DFT results

compound	space group	functional	wavenumber of the lowest-lying optical phonon at the Brillouin zone centre (negative if imaginary) [1/cm]
tetragonal Fe3Co2Ni	P4/mmm	DFT (PBE)	137.3
trigonal HfNbAlC	P-3m1	DFT (PBE)	66.65
orthorhombic RhCo2	Immm	MACE-MPA-0 (machine-learned potential)	145.3
trigonal InGaSe2	P-3m1	PET-OMat-S+D3(BJ) (machine-learned potential)	18.04